First-principles data

| crystal | space group | method | theoretical band gap [eV] | observed |
|---|---|---|---|---|
| tetragonal Ba4TiSn3O12 | P4/mmm | G0W0 with spin-orbit coupling | 2.93 | - |
| monoclinic Ag2Al2Te3Se | C2 | HSEsol | 2.01 | - |
| orthorhombic Tl3AlCl6 | Cmc21 | hybrid DFT (HSE06) | 4.35 | - |
| orthorhombic AgMg2GaSe4 | Pmn21 | hybrid DFT (HSE06) | 2.56 | - |
| orthorhombic Mg3CdO4 | Cmmm | hybrid DFT (HSE06) | 4.02 | - |
| Y2Be2GeO7 | P-421m | DD-RSH-CAM with spin-orbit coupling | 8.03 | - |
| cubic AlSb | F-43m | an optimally tuned hybrid with spin-orbit coupling | 1.68 | band gap = 1.62 eV (300 K) |
| trigonal CaAl2Ge2O8 | P-3 | hybrid DFT (HSE06) | 5.67 | - |